We ran ωB97M-V/SMD//B3LYP-D4 with no outer waters on aqueous-phase [TeO(OH)2(H2O)] (sawhorse structure, 2S + 1 = 1) and found that its intrinsic atomic orbital (IAO) charge of the Te atom is 2.05 e, its ⟨q_IAO⟩ of the OH ligands is -0.50 e, its IAO charge on the oxo ligand is -1.12 e, its net IAO charge on the coordinated water molecule is 0.07 e and its charge of the most positive hydrogen atom in the intrinsic atomic orbital basis is 0.423 e.